Ru36O (P-3m1), NM calculation by r2SCAN -> mass per unit volume 12.26 g/cm^3, crystal binding energy relative to isolated atoms 6.16 eV per atom, total density of states (TDOS) at E_F 0.777 per eV per atom
CaSb2Te4 (R-3m) by HSE06 -> calculated minimum direct band gap 1.05 eV, calculated E_g^SOC 0.73 eV
Mn3Fe2Ge3 (P6_3/mcm) by r2SCAN -> largest atom-resolved magnetic moment 3.45 Bohr magnetons, saturation magnetisation μ_0M_s 1.55 T, magnitude of the spin polarisation P at the Fermi energy 34 %, energetic preference for ferromagnetism over the lowest-lying alternative ordering 34 meV per magnetic atom
La2NiS (R-3m) by r²SCAN+rVV10 -> calculated E_gap 0.00 eV